Task: estimate the BEEF-vdW result for rhombohedral B6C (R-3m).
Answer: E_f -0.1 eV per atom

Task: estimate the DFT (LDA) result for TiMo2Si2C5 (P3m1).
Answer: E_f 0.1 eV per atom

Task: estimate the BEEF-vdW result for monoclinic Ca2Li3Ga (Cm).
Answer: E_f -0.2 eV per atom

Q: What does DFT (LDA) give for trigonal HfTiPtS6 (P3m1)?
A: The E_f is -1.2 eV per atom.

Q: What does hybrid DFT (HSE06) give for monoclinic Na2YScS4 (P2/m)?
A: The E_f is -2.0 eV per atom.

Task: estimate the hybrid DFT (HSE06) result for W2AuPd3 (Pmm2).
Answer: E_f 0.0 eV per atom

Task: estimate the SevenNet-l3i5 (machine-learned potential) result for monoclinic CdGa2Te2Se2 (C2).
Answer: E_f -0.5 eV per atom

Q: What does hybrid DFT (HSE06) give for Ni4TiGe3 (Im-3m)?
A: The E_f is -0.3 eV per atom.

Q: What does DFT (LDA) give for orthorhombic Ga2BiSbO8 (Cmmm)?
A: The E_f is -1.5 eV per atom.

Task: estimate the DFT (PBEsol) result for rhombohedral Sc4Au3 (R-3m).
Answer: E_f -0.7 eV per atom

Task: estimate the MS1 result for orthorhombic MoP (Pnma).
Answer: E_f -0.5 eV per atom

Q: What does DFT (r2SCAN) give for tetragonal Zr2Mg (I4/mmm)?
A: The E_f is 0.0 eV per atom.

Task: estimate the MACE-MPA-0 (machine-learned potential) result for alpha-AgGaO2 (R-3m).
Answer: E_f -1.4 eV per atom

Task: estimate the rVV10 result for Pb2HgSnSe4 (P2/m).
Answer: E_f -0.4 eV per atom

Q: What does SevenNet-0 (machine-learned potential) give for monoclinic MgTiF6 (C2/m)?
A: The E_f is -3.5 eV per atom.

Q: What does DFT (LDA) give for tetragonal TiCoSb (P4/nmm) (remark: doubtful: it includes the strain energy of another functional's geometry)?
A: The E_f is -0.5 eV per atom.